First-principles data

At the PET-OMat-S (machine-learned potential) level, tetragonal Fe₂WCSn in #123 (+2% isotropic strain within the (001) plane) shows an elastic strain energy of 11.47 meV/atom and an average in-plane normal stress (+ tensile, − compressive) of 6.550 GPa. At the SevenNet-l3i5 (machine-learned potential) level, hexagonal vanadium selenide VSe in #194 (uniaxial strain ε = +0.8% along [11̄00]) (remark: not the ground state) shows an elastic strain energy of 0.281 meV/atom and a uniaxial stress (tension positive) of 0.636 GPa. At the PBEsol level, triclinic Al₄Mg₄CaSrN₈ in #1 (under biaxial strain of +2.25% in the (001) plane, other dimensions fixed) shows an elastic strain energy of 11.03 meV/atom and an average in-plane normal stress (+ tensile, − compressive) of 6.301 GPa. According to MACE-MPA-0 (machine-learned potential), trigonal intermetallic Co₆NiTa₂V₂ in #156 (-3% isotropic strain within the (0001) plane) has an elastic strain energy of 31.91 meV/atom and an average in-plane normal stress (+ tensile, − compressive) of -13.78 GPa. According to GFN1-xTB (tight binding), rhombohedral AlIn₄P₄As in #160 (-2% isotropic strain within the (112̄0) plane) has an elastic strain energy of 6.774 meV/atom and an average in-plane normal stress (+ tensile, − compressive) of -2.102 GPa. According to rVV10, monoclinic C₈H₆S₂ in #14 ([001]–[010] shear strain: +1.2%) has an elastic strain energy of 0.048 meV/atom and a τ_shear of 0.078 GPa. At the EAM (force field) level, tetragonal intermetallic TiTa₄Fe₅ in #123 (+2.4% isotropic strain within the (001) plane) shows an elastic strain energy of 6.015 meV/atom and an average in-plane normal stress (+ tensile, − compressive) of 3.106 GPa. According to MACE-MPA-0 (machine-learned potential), Ta2NbMo3 in I4/mmm (-2.25% biaxial strain in the (001) plane) has an elastic strain energy of 29.55 meV/atom and an average in-plane normal stress (+ tensile, − compressive) of -12.72 GPa. According to MACE-MPA-0 (machine-learned potential), tetragonal intermetallic Ti₂CrPt₉ in #123 (-2% isotropic strain within the (110) plane) has an elastic strain energy of 16.63 meV/atom and an average in-plane normal stress (+ tensile, − compressive) of -8.756 GPa. According to r2SCAN, monoclinic GeO₂ in #12 (uniaxial strain ε = +1% along [001]) has an elastic strain energy of 0.148 meV/atom and a uniaxial stress (tension positive) of 0.231 GPa. According to PET-OMAD-S (machine-learned potential), Mo6SnPb in Pm-3 (+1.5% biaxial strain in the (001) plane, other dimensions held) has an elastic strain energy of 11.84 meV/atom and an average in-plane normal stress (+ tensile, − compressive) of 7.372 GPa. At the PBEsol level, tetragonal Sn₃SeTe₂ in #139 (uniaxial strain ε = +1% along [001]) shows an elastic strain energy of 1.169 meV/atom and a uniaxial stress (tension positive) of 1.260 GPa. At the MEAM (force field) level, tetragonal CSi₇ in #115 ([110] axis strained by +3%, remaining dimensions unchanged) shows an elastic strain energy of 8.594 meV/atom and a uniaxial stress (tension positive) of 5.152 GPa. At the SevenNet-0 (machine-learned potential) level, tetragonal strontium gold aluminum germanide Sr₂Au₃AlGe₄ in #115 (uniaxial strain ε = +0.8% along [001]) shows an elastic strain energy of 0.167 meV/atom and a uniaxial stress (tension positive) of 0.309 GPa. At the CHGNet 0.3.0 (machine-learned potential) level, M-Nb₂O₅ in #139 (uniaxial strain ε = +1% along [110]) shows an elastic strain energy of 0.949 meV/atom and a uniaxial stress (tension positive) of 2.091 GPa. At the PBEsol level, trigonal Zn₃Hg₃S₄Se₂ in #156 ([112̄0] axis strained by +1.5%, remaining dimensions unchanged) shows an elastic strain energy of 1.049 meV/atom and a uniaxial stress (tension positive) of 1.241 GPa. According to r2SCAN, Ag2CuInS4 in I-42m (-0.8% biaxial strain in the (001) plane) has an elastic strain energy of 0.374 meV/atom and an average in-plane normal stress (+ tensile, − compressive) of -0.386 GPa. At the MACE-MPA-0 (machine-learned potential) level, A15 V₃Si ([110]–[001] shear strain: +0.75%) shows an elastic strain energy of 0.165 meV/atom and a τ_shear of 0.556 GPa. At the PET-OMat-S (machine-learned potential) level, stannite Cu2HgGeS4 in I-42m (+2% biaxial strain in the (100) plane) shows an elastic strain energy of 3.620 meV/atom and an average in-plane normal stress (+ tensile, − compressive) of 1.392 GPa. According to SevenNet-l3i5 (machine-learned potential), Hf3VCo4 in P4/mmm (+1% biaxial strain in the (001) plane) has an elastic strain energy of 1.303 meV/atom and an average in-plane normal stress (+ tensile, − compressive) of 1.474 GPa. According to SevenNet-l3i5+D3(BJ) (machine-learned potential), rhombohedral ordered Cd₀.₂₅Hg₀.₇₅S in #160 (uniaxial strain ε = -2.4% along [112̄0]) has an elastic strain energy of 1.645 meV/atom and a uniaxial stress (tension positive) of -0.840 GPa. At the PET-MAD-S 1.6 (machine-learned potential) level, monoclinic Cd₄GeSiO₈ in #10 (+1.6% isotropic strain within the (010) plane) shows an elastic strain energy of 6.553 meV/atom and an average in-plane normal stress (+ tensile, − compressive) of 5.763 GPa. At the SevenNet-0 (machine-learned potential) level, orthorhombic intermetallic MnFe₅Pd₂ in #47 (-2% isotropic strain within the (001) plane) shows an elastic strain energy of 1.979 meV/atom and an average in-plane normal stress (+ tensile, − compressive) of -0.592 GPa. At the MACE-MPA-0 (machine-learned potential) level, hexagonal TiSiC₂ in #186 ([0001]–[112̄0] shear strain: +2.4%) shows an elastic strain energy of 1.331 meV/atom and a τ_shear of 1.546 GPa. According to PBEsol, rhombohedral Ga₄HgAs₄Se in #160 (uniaxial strain ε = +1.2% along [11̄00]) has an elastic strain energy of 0.896 meV/atom and a uniaxial stress (tension positive) of 1.086 GPa. At the HSE06 level, tetragonal lead oxide PbO₂ in #141 (+2% isotropic strain within the (100) plane) shows an elastic strain energy of 7.980 meV/atom and an average in-plane normal stress (+ tensile, − compressive) of 3.864 GPa. At the PET-OMat-S (machine-learned potential) level, rhombohedral Co₃RuGeSi₃ in #146 (-2% isotropic strain within the (0001) plane) shows an elastic strain energy of 10.66 meV/atom and an average in-plane normal stress (+ tensile, − compressive) of -7.352 GPa. At the rSCAN level, rhombohedral AuCa₂O₂Cl in #166 (-2% isotropic strain within the (0001) plane) shows an elastic strain energy of 6.320 meV/atom and an average in-plane normal stress (+ tensile, − compressive) of -2.679 GPa. According to PET-OMat-S (machine-learned potential), Mg4RhPd2Ag in R-3m (+3% biaxial strain in the (0001) plane) has an elastic strain energy of 15.75 meV/atom and an average in-plane normal stress (+ tensile, − compressive) of 4.902 GPa. According to r2SCAN, orthorhombic ruthenium palladium nickel boride RuPdNi₂B₂ in #42 (under biaxial strain of -2.4% in the (010) plane, other dimensions fixed) has an elastic strain energy of 23.20 meV/atom and an average in-plane normal stress (+ tensile, − compressive) of -16.29 GPa. At the PET-OMat-S (machine-learned potential) level, YCoIn5 in P4/mmm (+2.4% uniaxial strain along [001], other dimensions held) shows an elastic strain energy of 4.520 meV/atom and a uniaxial stress (tension positive) of 2.629 GPa. At the PBEsol level, cubic intermetallic NbRuCo₄ in #216 (+1.5% isotropic strain within the (111) plane) shows an elastic strain energy of 6.447 meV/atom and an average in-plane normal stress (+ tensile, − compressive) of 6.027 GPa.